Simulation summary

| Compound | System | Method | Remark | Result |
|---|---|---|---|---|
| amorphous InGaZnO_x (In/Ga/Zn molar ratio 1/4/1) | O atom (bonded to 1 In and 2 Ga; 3.22 Å from the defect) at an O vacancy (charge 0; the missing O was bonded to 3 In and 1 Ga; nearest metals Ga at 1.6 Å, In at 1.8 Å, In at 2.6 Å, In at 2.7 Å and Ga at 3.2 Å) | LAK on r2SCAN geometries | such values missed their lab check; a learned potential made the glass | C_Q(¹⁷O) 3.54 MHz |
| amorphous InGaZnO_x (In/Ga/Zn molar ratio 5/1/6) | O atom (bonded to 4 Zn; 3.94 Å from the defect) at interstitial H (charge -1; as a hydroxyl; nearest metals Zn at 2.5 Å, Zn at 2.6 Å, Ga at 2.6 Å, Zn at 2.7 Å and Zn at 3.0 Å) | HSE06 on r2SCAN geometries | such values missed their lab check; a learned potential made the glass; it may ionize in a larger cell; metals trap two of the electrons, and in HSE06 such forms are almost never as stable as charge +1; includes a lasting rearrangement of the glass | C_Q(¹⁷O) -2.10 MHz |
| a-Ga-Zn-O (cation ratio Ga:Zn = 1:1) | O atom (bonded to 2 Ga and 1 Zn; 3.19 Å from the defect) at interstitial H (charge +1; as a hydroxyl; nearest metals Zn at 2.3 Å, Ga at 2.6 Å, Ga at 2.6 Å, Zn at 2.6 Å and Zn at 2.7 Å) | HSE06 on r2SCAN geometries | such values missed their lab check; a learned potential made the glass | C_Q(¹⁷O) 6.40 MHz |
| a-In-Zn-O (cation ratio In:Zn = 1:2) | O atom (bonded to 3 In and 1 Zn; 3.77 Å from the defect) at an O vacancy with two H 4.1 and 4.2 Å away (charge 0; as two H on metals; the missing O was bonded to 4 In; the metals nearest to the vacant site are In at 2.3 Å, In at 2.6 Å, In at 2.6 Å, In at 2.8 Å and Zn at 3.0 Å) | LAK on r2SCAN geometries | such values missed their lab check; a learned potential made the glass | C_Q(¹⁷O) 2.25 MHz |
| a-In-Ga-O (cation ratio In:Ga = 2:1) | O atom (bonded to 3 In and 1 Ga; to 2 In and 1 Ga without the defect; 3.87 Å from the defect) at interstitial H (charge +1; as a hydroxyl; nearest metals In at 2.5 Å, In at 2.6 Å, Ga at 2.6 Å, In at 3.0 Å and In at 3.3 Å) | HSE06 on r2SCAN geometries | such values missed their lab check; a learned potential made the glass | C_Q(¹⁷O) -3.50 MHz |
| non-crystalline Ga₂O₃ | O atom (of a hydroxyl; neighbours Ga at 1.96 Å (which has 5 O), Ga at 2.05 Å (6 O), Ga at 2.14 Å (5 O); H at 0.992 Å; 0.99 Å from the defect) at interstitial H (charge +1; as a hydroxyl; nearest metals Ga at 2.4 Å, Ga at 2.4 Å, Ga at 2.5 Å, Ga at 2.5 Å and Ga at 2.6 Å) | LAK on r2SCAN geometries | such values missed their lab check; a learned potential made the glass | C_Q(¹⁷O) -4.56 MHz; asymmetry parameter of the nuclear quadrupole interaction 0.49 |
| InGaZnO₄ in a low-density amorphous state at 5.24 g/cm³ | O atom (bonded to 1 In and 2 Ga; 2.51 Å from the defect) at an O vacancy holding one H (charge -1; as H on metal; the missing O was bonded to 1 In, 1 Ga and 1 Zn; nearest metals Ga at 1.5 Å, Zn at 1.7 Å, In at 2.3 Å, Zn at 3.0 Å and Zn at 3.3 Å) | r²SCAN | such values missed their lab check; a learned potential made the glass; it may ionize in a larger cell; metals trap two of the electrons, and in HSE06 such forms are almost never as stable as charge +1 | C_Q(¹⁷O) 6.08 MHz; asymmetry parameter of the nuclear quadrupole interaction 0.27 |
| amorphous InGaZnO_x (In/Ga/Zn molar ratio 3/2/1) | O atom (bonded to 1 In, 1 Ga and 1 Zn; to 1 In, 2 Ga and 1 Zn without the defect; 2.69 Å from the defect) at interstitial H (charge +1; as a hydroxyl; nearest metals Ga at 2.5 Å, In at 2.6 Å, In at 2.7 Å, In at 2.8 Å and In at 2.8 Å) | r²SCAN | such values missed their lab check; a learned potential made the glass; the sign means little, as η is near 1 | C_Q(¹⁷O) -3.53 MHz; asymmetry parameter of the nuclear quadrupole interaction 0.96 |
| amorphous InGaZnO_x (In/Ga/Zn molar ratio 2/3/1) | O atom (of a hydroxyl; neighbours Ga at 1.96 Å (which has 5 O), Ga at 2.09 Å (5 O), In at 2.19 Å (6 O); H at 0.989 Å; 0.99 Å from the defect) at interstitial H (charge +1; as a hydroxyl; nearest metals Ga at 2.6 Å, Ga at 2.6 Å, In at 2.7 Å, Zn at 2.8 Å and Ga at 2.8 Å) | r²SCAN | such values missed their lab check; a learned potential made the glass; includes a lasting rearrangement of the glass | C_Q(¹⁷O) -4.73 MHz; asymmetry parameter of the nuclear quadrupole interaction 0.41 |
| amorphous In-Ga-Zn oxide (In:Ga:Zn = 3:1:2) | O atom (neighbours Ga at 1.83 Å (which has 4 O), Ga at 1.96 Å (4 O), In at 2.16 Å (4 O); 2.37 Å from the defect) at interstitial H (charge -1; as H on metal; nearest metals Ga at 1.7 Å, In at 1.9 Å, In at 2.3 Å, Zn at 3.2 Å and Ga at 3.5 Å) | HSE06 on r2SCAN geometries | such values missed their lab check; a learned potential made the glass; usually not the lowest form at this charge | C_Q(¹⁷O) 4.78 MHz; asymmetry parameter of the nuclear quadrupole interaction 0.33 |
| a-Ga-Zn-O (cation ratio Ga:Zn = 2:1) | O atom (bonded to 3 Ga at 1.86 to 1.89 Å), non-defective cell, melt-quench realization 7 | r²SCAN | such values missed their lab check; a learned potential made the glass | C_Q(¹⁷O) 5.88 MHz; asymmetry parameter of the nuclear quadrupole interaction 0.19 |
| a-In-Zn-O (cation ratio In:Zn = 2:1) | O atom (bonded to 3 In and 1 Zn; 2.83 Å from the defect) at an O vacancy holding one H (charge +1; as H on metal; the missing O was bonded to 3 In; nearest metals In at 2.0 Å, In at 2.3 Å, In at 3.4 Å, In at 3.6 Å and In at 3.8 Å) | LAK on r2SCAN geometries | such values missed their lab check; a learned potential made the glass; the sign means little, as η is near 1 | C_Q(¹⁷O) 2.12 MHz |
| a-In-Ga-O (cation ratio In:Ga = 1:1) | O atom (bonded to 2 In and 1 Ga; 3.08 Å from the defect) at an O vacancy holding one H (charge +1; as H on metal; the missing O was bonded to 3 In and 1 Ga; nearest metals In at 2.0 Å, In at 2.1 Å, Ga at 2.4 Å, In at 2.6 Å and In at 3.8 Å) | LAK on r2SCAN geometries | such values missed their lab check; a learned potential made the glass | C_Q(¹⁷O) 4.38 MHz |
| amorphous In-Ga oxide (In:Ga = 3:1) | O atom (bonded to 4 In; 2.27 Å from the defect) at an O vacancy (charge +2; the missing O was bonded to 3 In and 1 Ga; nearest metals In at 1.9 Å, In at 2.2 Å, Ga at 2.4 Å, In at 2.6 Å and In at 3.3 Å) | LAK on r2SCAN geometries | such values missed their lab check; a learned potential made the glass | C_Q(¹⁷O) 4.21 MHz |
| amorphous In-Ga oxide (In:Ga = 1:2) | O atom (bonded to 1 In and 2 Ga at 1.80 to 2.21 Å), defect-free, quenched sample 6 | HSE06 on r2SCAN geometries | such values missed their lab check; a learned potential made the glass; the sign means little, as η is near 1 | C_Q(¹⁷O) -5.11 MHz |
| amorphous InGaZnO_x (In/Ga/Zn molar ratio 4/1/1) | O atom (bonded to 4 In at 2.06 to 2.35 Å) (the higher in coupling of 2 such), non-defective cell, melt-quench realization 5 | HSE06 on r2SCAN geometries | such values missed their lab check; a learned potential made the glass | C_Q(¹⁷O) -1.75 MHz |
| amorphous InGaZnO_x (In/Ga/Zn molar ratio 10/1/1) | O atom (bonded to 3 In and 1 Zn; 3.16 Å from the defect) at an O vacancy (charge +2; the missing O was bonded to 2 In and 1 Zn; nearest metals In at 2.4 Å, Zn at 2.5 Å, In at 2.6 Å, In at 3.3 Å and In at 3.6 Å) | LAK on r2SCAN geometries | such values missed their lab check; a learned potential made the glass; the structure isn't a minimum in HSE06; includes a lasting rearrangement of the glass | C_Q(¹⁷O) -3.74 MHz |
| amorphous InGaZnO_x (In/Ga/Zn molar ratio 2/1/2) | O atom (bonded to 2 In and 2 Zn at 2.06 to 2.20 Å), non-defective cell, melt-quench realization 5 | r²SCAN | such values missed their lab check; a learned potential made the glass | C_Q(¹⁷O) 3.17 MHz; asymmetry parameter of the nuclear quadrupole interaction 0.84 |
| amorphous InGaZnO_x (In/Ga/Zn molar ratio 1/3/2) | O atom (bonded to 1 In, 2 Ga and 1 Zn; 3.02 Å from the defect) at interstitial H (charge +1; as a hydroxyl; nearest metals Zn at 2.5 Å, Zn at 2.5 Å, In at 2.6 Å, In at 2.7 Å and In at 2.8 Å) | r²SCAN | such values missed their lab check; a learned potential made the glass | C_Q(¹⁷O) -1.11 MHz; asymmetry parameter of the nuclear quadrupole interaction 0.35 |
| a-In-Ga-O (cation ratio In:Ga = 1:5) | O atom (bonded to 3 Ga; 2.82 Å from the defect) at an O vacancy (charge 0; the missing O was bonded to 3 Ga; nearest metals Ga at 1.4 Å, Ga at 1.7 Å, Ga at 2.8 Å, Ga at 3.1 Å and Ga at 3.3 Å) | LAK on r2SCAN geometries | such values missed their lab check; a learned potential made the glass; includes a lasting rearrangement of the glass | C_Q(¹⁷O) 4.54 MHz |
| a-Ga-Zn-O (cation ratio Ga:Zn = 1:2) | O atom (bonded to 4 Zn; 2.87 Å from the defect) at interstitial H (charge -1; as a hydroxyl; nearest metals Zn at 2.5 Å, Zn at 2.6 Å, Ga at 2.7 Å, Zn at 2.7 Å and Ga at 2.7 Å) | HSE06 on r2SCAN geometries | such values missed their lab check; a learned potential made the glass; metals trap two of the electrons, and in HSE06 such forms are almost never as stable as charge +1; includes a lasting rearrangement of the glass | C_Q(¹⁷O) -2.18 MHz |
| amorphous InGaZnO_x (In/Ga/Zn molar ratio 1/2/1) | O atom (bonded to 1 In and 3 Zn; 2.29 Å from the defect) at an O vacancy holding two H (charge +2; as one H on metal and a hydroxyl; the missing O was bonded to 2 Ga and 1 Zn; nearest metals Ga at 1.6 Å, Zn at 2.7 Å, Ga at 2.8 Å, Ga at 2.8 Å and Ga at 3.1 Å) | r²SCAN | such values missed their lab check; a learned potential made the glass | C_Q(¹⁷O) -2.67 MHz; asymmetry parameter of the nuclear quadrupole interaction 0.37 |
| a-Ga-Zn-O (cation ratio Ga:Zn = 5:1) | O atom (bonded to 3 Ga; 3.42 Å from the defect) at an O vacancy (charge +2; the missing O was bonded to 3 Ga; nearest metals Ga at 1.6 Å, Ga at 2.2 Å, Ga at 2.6 Å, Ga at 3.3 Å and Ga at 3.4 Å) | HSE06 on r2SCAN geometries | such values missed their lab check; a learned potential made the glass; includes a lasting rearrangement of the glass; the sign means little, as η is near 1 | C_Q(¹⁷O) 4.73 MHz |
| amorphous InGaZnO_x (In/Ga/Zn molar ratio 2/1/1) | O atom (bonded to 2 In and 1 Ga; 2.84 Å from the defect) at an O vacancy (charge 0; the missing O was bonded to 3 In and 1 Zn; nearest metals Zn at 1.5 Å, In at 2.1 Å, In at 2.1 Å, In at 2.6 Å and In at 3.5 Å) | r²SCAN | such values missed their lab check; a learned potential made the glass; it may ionize in a larger cell | C_Q(¹⁷O) 4.75 MHz; asymmetry parameter of the nuclear quadrupole interaction 0.27 |
| a-In-Zn-O (cation ratio In:Zn = 5:1) | O atom (bonded to 4 In at 2.05 to 2.47 Å) (the higher in coupling of 2 such), non-defective cell, melt-quench realization 7 | HSE06 on r2SCAN geometries | such values missed their lab check; a learned potential made the glass | C_Q(¹⁷O) -3.50 MHz |
| amorphous InGaZnO_x (In/Ga/Zn molar ratio 5/1/3) | O atom (bonded to 2 In and 2 Zn; 4.00 Å from the defect) at interstitial H (charge -1; as H on metal; nearest metals In at 1.8 Å, In at 2.0 Å, Zn at 2.5 Å, Zn at 2.7 Å and In at 2.9 Å) | LAK on r2SCAN geometries | such values missed their lab check; a learned potential made the glass; usually not the lowest form at this charge | C_Q(¹⁷O) 3.16 MHz |
| amorphous InGaZnO_x (In/Ga/Zn molar ratio 3/1/1) | O atom (neighbours Ga at 1.79 Å (which has 4 O), In at 2.06 Å (4 O), Zn at 2.08 Å (5 O); 3.28 Å from the defect) at an O vacancy holding one H (charge -1; as H on metal; the missing O was bonded to 3 In and 1 Ga; nearest metals Ga at 1.6 Å, In at 1.8 Å, In at 2.3 Å, In at 2.7 Å and In at 3.4 Å) | HSE06 on r2SCAN geometries | such values missed their lab check; a learned potential made the glass; metals trap two of the electrons, and in HSE06 such forms are almost never as stable as charge +1 | C_Q(¹⁷O) 5.22 MHz; asymmetry parameter of the nuclear quadrupole interaction 0.68 |
| amorphous InGaZnO_x (In/Ga/Zn molar ratio 1/3/6) | O atom (bonded to 1 In and 3 Zn at 1.85 to 2.18 Å), non-defective cell, melt-quench realization 8 | HSE06 on r2SCAN geometries | such values missed their lab check; a learned potential made the glass | C_Q(¹⁷O) -1.58 MHz |
| a-Ga-Zn-O (cation ratio Ga:Zn = 1:5) | O atom (bonded to 4 Zn; 3.82 Å from the defect) at an O vacancy (charge +2; the missing O was bonded to 4 Zn; nearest metals Zn at 2.1 Å, Zn at 2.6 Å, Zn at 2.7 Å, Zn at 2.8 Å and Zn at 3.4 Å) | r²SCAN | such values missed their lab check; a learned potential made the glass | C_Q(¹⁷O) -2.88 MHz; asymmetry parameter of the nuclear quadrupole interaction 0.86 |
| a-In-Zn-O (cation ratio In:Zn = 1:5) | O atom (neighbours Zn at 1.98 Å (which has 4 O), Zn at 2.05 Å (4 O), Zn at 2.05 Å (4 O), In at 2.22 Å (5 O); 2.46 Å from the defect) at an O vacancy (charge +2; the missing O was bonded to 1 In and 3 Zn; nearest metals Zn at 2.2 Å, In at 2.3 Å, Zn at 2.3 Å, Zn at 2.5 Å and Zn at 3.3 Å) | LAK on r2SCAN geometries | such values missed their lab check; a learned potential made the glass | C_Q(¹⁷O) -1.22 MHz; asymmetry parameter of the nuclear quadrupole interaction 0.73 |
| non-crystalline In₂O₃ | O atom (bonded to 3 In; 1.61 Å from the defect) at interstitial H (charge +1; as a hydroxyl; nearest metals In at 2.5 Å, In at 2.6 Å, In at 2.7 Å, In at 2.8 Å and In at 2.9 Å) | HSE06 on r2SCAN geometries | such values missed their lab check; a learned potential made the glass | C_Q(¹⁷O) 3.59 MHz |